{"compound": "Sc2PdCu2", "space_group": "P4/mbm", "system": "(101) surface, 12.3 Å film", "method": "PET-OMat-S (machine-learned potential)", "surface energy γ [J m-2]": 1.25}
{"compound": "tin(II) bromide (SnBr₂)", "space_group": "P6₃/m", "system": "(101̄0)-oriented surface, 14.3 Å thick film", "method": "r2SCAN", "surface energy γ [J m-2]": 0.06}
{"compound": "Y6GaTe5", "space_group": "C2/m", "system": "(010) surface, 19.2 Å film", "method": "PET-OMat-S (machine-learned potential)", "surface energy γ [J m-2]": 0.53}
{"compound": "Sr2CN2F2", "space_group": "P-3m1", "system": "(11-20) surface, 4.0 Å film", "method": "r2SCAN+D4", "surface energy γ [J m-2]": 0.59}
{"compound": "Ag3Sn4", "space_group": "C2/m", "system": "(001) surface, 5.5 Å film", "method": "HSE06", "remark": "doubtful: it includes the strain energy of another functional's geometry", "surface energy γ [J m-2]": 0.56}
{"compound": "Sr2Cu2ZnO2S2", "space_group": "I4/mmm", "system": "(100) surface, 6.0 Å film", "method": "r2SCAN+D3(BJ)-ATM", "surface energy γ [J m-2]": 1.05}
{"compound": "Mg-Ir-Au compound Mg₃IrAu₂", "space_group": "P4/mmm", "system": "(110)-oriented surface, 11.0 Å thick film", "method": "optB86b-vdW", "remark": "doubtful: it includes the strain energy of another functional's geometry", "surface energy γ [J m-2]": 1.41}
{"compound": "ScTa2Ru", "space_group": "Immm", "system": "(010) surface, 4.5 Å film", "method": "r2SCAN+SOC", "remark": "doubtful: it includes the strain energy of another functional's geometry", "surface energy γ [J m-2]": 2.08}
{"compound": "La-Ag-Al compound LaAg₂Al₂", "space_group": "I4/mmm", "system": "(100)-oriented surface, 9.0 Å thick film", "method": "WC", "remark": "doubtful: it includes the strain energy of another functional's geometry", "surface energy γ [J m-2]": 1.24}
{"compound": "(001) V₃B₃C surface", "space_group": "Cmcm", "system": "7.4 Å thick film", "method": "HSE06", "remark": "doubtful: it includes the strain energy of another functional's geometry", "surface energy γ [J m-2]": 3.69}
{"compound": "CuGeNO", "space_group": "Pmc21", "system": "(010) surface, 13.5 Å film", "method": "PBEsol", "surface energy γ [J m-2]": 1.39}
{"compound": "calcium hafnium lead oxide Ca₂HfPbO₆", "space_group": "P2₁/c", "system": "(010)-oriented surface, 11.6 Å thick film", "method": "MACE-MPA-0 (machine-learned potential)", "surface energy γ [J m-2]": 1.05}
{"compound": "ZrPdAg", "space_group": "P63/mmc", "system": "(10-10) surface, 12.3 Å film", "method": "MACE-MPA-0 (machine-learned potential)", "surface energy γ [J m-2]": 1.63}
{"compound": "manganese iron boride Mn₂FeB₂", "space_group": "P4/mbm", "system": "(101)-oriented surface, 7.7 Å thick film", "method": "r2SCAN", "remark": "doubtful", "surface energy γ [J m-2]": 3.01}
{"compound": "vanadium titanium oxide V₂Ti₂O₇", "space_group": "C2/m", "system": "(010)-oriented surface, 8.6 Å thick film", "method": "HSE06", "remark": "doubtful: it includes the strain energy of another functional's geometry", "surface energy γ [J m-2]": 1.14}
{"compound": "Nb-W-Mo compound NbW₃Mo₂", "space_group": "Imma", "system": "(110)-oriented surface, 4.0 Å thick film", "method": "r2SCAN+SOC", "remark": "doubtful: it includes the strain energy of another functional's geometry", "surface energy γ [J m-2]": 3.33}
{"compound": "V-W-Mo compound V₂WMo₂", "space_group": "R3̄m", "system": "(0001)-oriented surface, 8.9 Å thick film", "method": "r2SCAN", "surface energy γ [J m-2]": 3.27}
{"compound": "(100) ordered In₀.₈Ga₀.₂As₀.₂Sb₀.₈ surface", "space_group": "Imm2", "system": "9.0 Å thick film", "method": "r2SCAN+D4", "surface energy γ [J m-2]": 0.55}
{"compound": "Pd-Au-In compound PdAuIn₂", "space_group": "P4/mmm", "system": "(110)-oriented surface, 9.4 Å thick film", "method": "r2SCAN", "surface energy γ [J m-2]": 0.60}
{"compound": "Co-Pt-Ni compound CoPt₃Ni₃", "space_group": "R3m", "system": "(112̄0)-oriented surface, 4.0 Å thick film", "method": "EAM (force field)", "surface energy γ [J m-2]": 2.49}
{"compound": "calcium bismuth oxide CaBiO₃", "space_group": "P2₁/c", "system": "(010)-oriented surface, 9.0 Å thick film", "method": "MACE-MPA-0 (machine-learned potential)", "surface energy γ [J m-2]": 0.56}
{"compound": "tungsten iridium oxide WIrO₄", "space_group": "Cmmm", "system": "(010)-oriented surface, 10.0 Å thick film", "method": "LDA", "surface energy γ [J m-2]": 1.47}
{"compound": "Nb-Pt compound NbPt₂", "space_group": "Immm", "system": "(110)-oriented surface, 6.8 Å thick film", "method": "r2SCAN+SOC", "remark": "doubtful: it includes the strain energy of another functional's geometry", "surface energy γ [J m-2]": 1.92}
{"compound": "potassium iron molybdenum oxide KFeMo₂O₈", "space_group": "P3̄m1", "system": "(101̄0)-oriented surface, 4.9 Å thick film", "method": "HSE06", "remark": "doubtful: the cell's symmetry or starting geometry may have kept it from a lower structure", "surface energy γ [J m-2]": 1.98}
{"compound": "Pt6Pd5Ga", "space_group": "Immm", "system": "(001) surface, 17.5 Å film", "method": "LDA", "remark": "doubtful: it includes the strain energy of another functional's geometry", "surface energy γ [J m-2]": 2.44}
{"compound": "Ti2Nb3N5", "space_group": "C2/m", "system": "(010) surface, 4.3 Å film", "method": "r2SCAN", "surface energy γ [J m-2]": 1.35}
{"compound": "CaRuO3", "space_group": "R-3c", "system": "(11-20) surface, 5.5 Å film", "method": "SevenNet-l3i5 (machine-learned potential)", "surface energy γ [J m-2]": 0.90}
{"compound": "niobium cobalt silicide NbCoSi", "space_group": "P4/nmm", "system": "(001)-oriented surface, 18.5 Å thick film", "method": "MACE-MPA-0 (machine-learned potential)", "surface energy γ [J m-2]": 2.37}
{"compound": "gallium monoxide (GaO)", "space_group": "Immm", "system": "(010)-oriented surface, 9.9 Å thick film", "method": "r2SCAN", "surface energy γ [J m-2]": 0.60}
{"compound": "Sr-Ag-Bi compound SrAgBi", "space_group": "P4/nmm", "system": "(001)-oriented surface, 7.5 Å thick film", "method": "PBEsol", "surface energy γ [J m-2]": 0.34}
{"compound": "barium magnesium sulfide BaMg₂S₃", "space_group": "Immm", "system": "(010)-oriented surface, 12.9 Å thick film", "method": "HSE06", "surface energy γ [J m-2]": 0.43}
{"compound": "(112̄0) ordered LaIn₀.₂₅Ga₀.₇₅ surface", "space_group": "R3̄m", "system": "13.3 Å thick film", "method": "PET-MAD-S 1.6 (machine-learned potential)", "remark": "doubtful: the cell's symmetry or starting geometry may have kept it from a lower structure", "surface energy γ [J m-2]": 0.85}